PBE gives CaYON [P21/c] a magnetization M of 0.00 Bohr magnetons per atom.

PBE gives Cs3ScF6 [Fm-3m] a magnetization M of 0.00 Bohr magnetons per atom.

r2SCAN predicts that CsAl(SO4)2 [P-3m1] has a magnetization M of 0.00 Bohr magnetons per atom.

r2SCAN gives orthorhombic BeWSi [Cmcm] a magnetization M of 0.00 Bohr magnetons per atom.

r2SCAN predicts that hexagonal Ta5Ge3B [P63/mcm] has a magnetization M of 0.00 Bohr magnetons per atom.

r2SCAN+U gives monoclinic VSrBaO4 [Cc] (remark: the magnetic order is undecided) a magnetization M of 0.00 Bohr magnetons per atom.

r2SCAN gives hexagonal TaHfLuO6 [P-6] a magnetization M of 0.00 Bohr magnetons per atom.

r2SCAN+rVV10 gives tetragonal InAg3Rb2Te4 [P42/mcm] a magnetization M of 0.00 Bohr magnetons per atom.

r2SCAN+U predicts that triclinic TiAg2F8 [P-1] has a magnetization M of 0.00 Bohr magnetons per atom.

r2SCAN+rVV10 predicts that CsAuO [Cmcm] has a magnetization M of 0.00 Bohr magnetons per atom.

r2SCAN predicts that Yb2Ta3Ge4 [P21/c] has a magnetization M of 0.00 Bohr magnetons per atom.

r2SCAN gives Ti2In3 [P4/m] a magnetization M of 0.00 Bohr magnetons per atom.

HSEsol predicts that KPrS2 [R-3m] (remark: 4f moments left out) has a magnetization M of 0.00 Bohr magnetons per atom.

PBE gives monoclinic Ti2CrTe4 [C2/m] a magnetization M of 0.40 Bohr magnetons per atom.

r2SCAN gives orthorhombic VIrO4 [Pnc2] a magnetization M of 0.00 Bohr magnetons per atom.

r2SCAN predicts that BaPS3 [P21/c] has a magnetization M of 0.00 Bohr magnetons per atom.

r2SCAN gives trigonal NbHfLuO6 [P312] a magnetization M of 0.00 Bohr magnetons per atom.

r2SCAN+D4 gives triclinic C2N2Cl4 [P-1] a magnetization M of 0.00 Bohr magnetons per atom.

r2SCAN predicts that LiLa2Al3 [P63/mmc] has a magnetization M of 0.00 Bohr magnetons per atom.

r2SCAN predicts that Sm2Lu2BiSb [I4mm] (remark: 4f moments left out; the magnetic order is undecided) has a magnetization M of 0.18 Bohr magnetons per atom.

r2SCAN predicts that Nb2ZnSi [I4/mcm] has a magnetization M of 0.00 Bohr magnetons per atom.

r2SCAN+rVV10 gives orthorhombic PbCsBr2Cl [Pnma] a magnetization M of 0.00 Bohr magnetons per atom.

r2SCAN predicts that cubic GaPd [P213] has a magnetization M of 0.00 Bohr magnetons per atom.

r2SCAN gives Hf3Ni2Rh3B [P-62m] a magnetization M of 0.00 Bohr magnetons per atom.